First-principles data

With DFT (r2SCAN), we obtain for Mn1 Ru2 Ta3 (Cmmm, orthorhombic) a local magnetic moment on Mn of 1.23 μB.
With DFT (r2SCAN), we obtain for Ga1 Rh2 Sc1 (P4/mmm, tetragonal) a density of electronic states at ε_F of 0.14 per eV per atom.
With DFT (r2SCAN), we obtain for Yb3Sn5 (Cmcm) a C_abs/V of a small sphere in water (400–700 nm) of 13 μm²/μm³ and a C_abs/V of a small sphere in water (700–1350 nm) of 4.1 μm²/μm³.
With DFT (r2SCAN), we obtain for Bi1 O6 Sn1 Sr2 (P2_1/c, monoclinic) a principal EFG component V_zz at the Sr site of -5.01 ×10²¹ V/m², an asymmetry parameter η of the Sr EFG tensor of 0.15, an absolute value of the nuclear quadrupole coupling constant of strontium of 36.9 MHz, a highest zero-field quadrupole resonance frequency of the Sr nuclei of 6.14 MHz, a principal EFG component V_zz at the Bi site of -3.18 ×10²¹ V/m² and an asymmetry parameter η of the Bi EFG tensor of 0.94.
Calculations on Zr4AuC2 (Cmcm) with DFT (r2SCAN) yield a ρλ product along the least favorable axis of 42.4 ×10⁻¹⁶ Ω m².
Calculations on Br6 Cs2 Cu2 K1 (C2/m, monoclinic) with DFT (r2SCAN) yield a MFA critical temperature T_c of 67 K, a paramagnetic Curie–Weiss temperature of 67 K and a magnon energy bandwidth of 140 meV.
With hybrid DFT (HSE06), we obtain for F3 Y1 (P-3c1, trigonal) a calculated E_g^dir of 10.02 eV and a calculated energy gap including spin-orbit interaction of 10.01 eV.
Calculations on NaSnSbTe3 (P3m1) with r2SCAN+rVV10 yield an energy above the convex hull of 0.0 meV/atom, an E_coh per atom of 2.93 eV per atom, a theoretical density of 5.68 g/cm^3 and a formation energy with SOC of -0.439 eV per atom.
Calculations on B24 Ce3 La1 (P4/mmm, tetragonal) with DFT (r2SCAN) yield a La 5d PDOS per atom integrated over occupied states of 1.6, a La 5d-band center vs. E_F (occupied states) of -4.82 eV, a La 4f PDOS per atom integrated over occupied states of 0.3, a La 4f-band center vs. E_F (occupied states) of -2.63 eV, a Ce 5d PDOS per atom integrated over occupied states of 1.6 and a Ce 5d-band center vs. E_F (occupied states) of -4.78 eV.
With DFT (r2SCAN), we obtain for Ag1 Ge3 Sr2 (Fmmm, orthorhombic) an unscreened free-carrier plasma energy ħω_p of 1.64 eV, a minimum Drude plasma frequency over polarization directions of 1.31 eV, a lowest bulk plasmon energy of 12.41 eV, a fraction of incident sunlight absorbed by an opaque specimen of 57 %, a visible light transmittance of a 10 nm film of 25 % and a spectral width of the indefinite-permittivity range of 0.00 eV.
With r2SCAN+rVV10, we obtain for C16H26Cu2N4O12 (P-1, triclinic) a N 2p PDOS per atom integrated over occupied states of 3.2, a normalized first moment of the occupied N 2p projected density of states about the VBM of -4.62 eV, a H 1s PDOS per atom integrated over occupied states of 0.6, a normalized first moment of the occupied H 1s projected density of states about the VBM of -6.12 eV, a Cu 3d PDOS per atom integrated over occupied states of 9.2 and a normalized first moment of the occupied Cu 3d projected density of states about the VBM of -2.41 eV.
Calculations on hexagonal YPO4 (P6222) with DFT (r2SCAN) yield an average electron effective mass of 0.77 mₑ.
With DFT (r2SCAN), we obtain for C1 Ti2 Zn1 Zr1 (P4/mmm, tetragonal) a Zr 4d PDOS per atom integrated over occupied states of 3.3, a Zr 4d-band center vs. E_F (occupied states) of -2.23 eV, a Ti 3d PDOS per atom integrated over occupied states of 2.9, a Ti 3d-band center vs. E_F (occupied states) of -1.88 eV, a Zn 3d PDOS per atom integrated over occupied states of 9.9 and a Zn 3d-band center vs. E_F (occupied states) of -6.88 eV.
With DFT (r2SCAN), we obtain for Ca1 Ru2 Si2 Y1 (P4mm, tetragonal) a CIELAB lightness of 74, a color coordinate a* of 0.00, a b* coordinate in CIELAB colour space of 11 and a C* (CIELAB color) of 11.
Calculations on Ni1 O10 P2 Ti2 (P2_1/c, monoclinic) with hybrid DFT (HSE06) yield a maximum magnitude of the atomic-sphere moment μ(Ni) of 1.73 μB.
With r2SCAN+rVV10, we obtain for La6 Sb1 Te5 (C2/m, monoclinic) a heat of formation of -1.81 eV per atom.
With DFT (r2SCAN), we obtain for Ca1 F11 Nb2 (Ibam, orthorhombic) an absolute value of the nuclear quadrupole coupling constant of niobium of 52.5 MHz and a highest zero-field quadrupole resonance frequency of the Nb nuclei of 8.09 MHz.
Calculations on Al3 C3 Cr4 V2 (C2/c, monoclinic) with DFT (r2SCAN) yield a principal EFG component V_zz at the V site of 0.30 ×10²¹ V/m², an asymmetry parameter η of the V EFG tensor of 0.55, an absolute value of the nuclear quadrupole coupling constant of vanadium of 0.376 MHz and a highest zero-field quadrupole resonance frequency of the V nuclei of 0.078 MHz.
Calculations on Al4 Ba2 Ga1 Si3 (P-4m2, tetragonal) with DFT (r2SCAN) yield a wavelength of the dip in reflectivity of 650 nm and a reflectance at the dip minimum of 53 %.
With DFT (r2SCAN), we obtain for Au1 Cu6 Zn5 (Immm, orthorhombic) a real part of the dielectric function at 633 nm of -16 and an imaginary dielectric function ε_2(633 nm) of 2.8.
Calculations on ordered Ba0.5Sr0.5ZnBi2 (I4mm, tetragonal) with r2SCAN+rVV10 yield a shortest Zn–Bi bond length of 2.83 angstrom, a minimum Bi–Bi interatomic distance of 3.23 angstrom, a shortest Sr–Bi bond length of 3.46 angstrom and a shortest Ba–Bi bond length of 3.54 angstrom.
With DFT (r2SCAN), we obtain for CaLaGe (P-62m) a heat of formation of -0.72 eV per atom.
With r2SCAN+U, we obtain for BaTb2NiO5 (Immm) a K/G of 1.93, a longitudinal wave speed c_L of 5.57 km s⁻¹, a shear wave velocity of 3.09 km s⁻¹, an average elastic wave velocity v_m of 3.44 km s⁻¹, a Θ_D of 427 K and a κ_ph,min of 1.1 W/m·K.
Calculations on Co1 Pd1 Te4 (C2/m, monoclinic) with r2SCAN+rVV10 yield an elastic constant C46 of -1.4 GPa.
Calculations on Hf1 Mo1 Sb4 (Cm, monoclinic) with DFT (r2SCAN) yield a Sb 5p PDOS per atom integrated over occupied states of 3.3 and a Sb 5p-band center vs. E_F (occupied states) of -3.36 eV.
Calculations on Ag4 Ca1 Mg6 (P-6m2, hexagonal) with DFT (r2SCAN) yield a mean atoms-in-molecules (AIM) charge on Ca of 1.40 e, a mean atoms-in-molecules (AIM) charge on Mg of 1.38 e and a mean atoms-in-molecules (AIM) charge on Ag of -2.43 e.
With r2SCAN+rVV10, we obtain for BaAg2SiTeS3 (P1) an E(VB) − E(VB−1) of 1.27 eV.
Calculations on InSbO4 (I41md) with hybrid DFT (HSE06) yield a calculated E_g^dir of 2.21 eV, a calculated energy gap including spin-orbit interaction of 2.21 eV and a calculated lowest direct bandgap including spin-orbit interaction of 2.21 eV.
Calculations on O5 Sc2 Se2 Ti2 (I4/mmm, tetragonal) with DFT (r2SCAN) yield a ⟨V_Bader⟩(Sc) of 10.0 Å3, a ⟨V_Bader⟩(Ti) of 7.3 Å3, a ⟨V_Bader⟩(O) of 14.2 Å3 and a ⟨V_Bader⟩(Se) of 31.6 Å3.
Calculations on Ba3V(BO3)3 (R-3) with r2SCAN+U yield a theoretical density of 4.98 g/cm^3.
Calculations on Fe1 Mn2 V1 (F-43m, cubic) with DFT (r2SCAN) yield a C_abs/V of a small sphere in water (400–700 nm) of 13 μm²/μm³ and a C_abs/V of a small sphere in water (700–1350 nm) of 7.7 μm²/μm³.
With r2SCAN+rVV10, we obtain for elpasolite Cs2NaTbBr6 an average electron effective mass of 1.50 mₑ.